Computed values

At the r²SCAN level, the (01-12) surface of Mg2B [R3m] (ending in half a plane of Mg over B) shows a WF of 3.60 eV. At the r²SCAN level, a (001)-oriented surface of La₂ZnAl [P4/mmm, No. 123] (La termination above Al) shows a WF of 3.10 eV.